With r2SCAN+rVV10, we obtain for the neutral Al vacancy ($\mathrm{V_{Al}}$) (next to 1 Al) in Ca$_5$Al$_4$ (C2/m) (36-atom cell) a density of states within about 0.4 eV of the Fermi level of 0.647 states/eV per atom. With HISS, we obtain for Ta$_2$Ir$_2$Au (P4/mbm) a density of states within about 0.4 eV of the Fermi level of 0.392 states/eV per atom. Calculations on Ag incorporated on the Ir sublattice ($\mathrm{Ag_{Ir}}$) (6-fold site) in Sc$_4$Ir$_7$Ge$_6$ (Im-3m) (7.14% Ag) with GGA-PBEsol yield a density of states within about 0.4 eV of the Fermi level of 0.404 states/eV per atom. Calculations on a neutral B vacancy (10-fold site) in Mn6B2Si (Immm) (36-atom cell) with GGA-PBEsol (remark: doubtful) yield a density of states within about 0.4 eV of the Fermi level of 1.021 states/eV per atom, a spin polarisation near the Fermi level of 0.75 %, a net spin moment of the cell of 5.334 μB and a largest spin moment on one atom of 1.624 μB. Calculations on Zr incorporated on the Ti sublattice ($\mathrm{Zr_{Ti}}$) (14-fold site) in Ti$_3$SiC (Cmcm) (1 in 18) with r2SCAN meta-GGA yield a density of states within about 0.4 eV of the Fermi level of 0.547 states/eV per atom. Calculations on a neutral C interstitial in D019 Co3Pt (P63/mmc) (24-atom cell) with HSE06 hybrid DFT (remark: doubtful: the cells may be in different spin or electronic states, so their differences needn't come from the stated change) yield a density of states within about 0.4 eV of the Fermi level of 0.320 states/eV per atom, a spin polarisation near the Fermi level of -27.16 %, a net spin moment of the cell of 37.61 μB and a largest spin moment on one atom of 2.208 μB. With r2SCAN meta-GGA, we obtain for a neutral Ta-on-Hf antisite (site 2 of 3) in Hf5Ta2C7 (P-1) (28-atom cell) a density of states within about 0.4 eV of the Fermi level of 0.211 states/eV per atom. With WC, we obtain for Zr$_3$Fe$_2$Cu$_2$P$_4$ (P-3m1) a density of states within about 0.4 eV of the Fermi level of 0.496 states/eV per atom.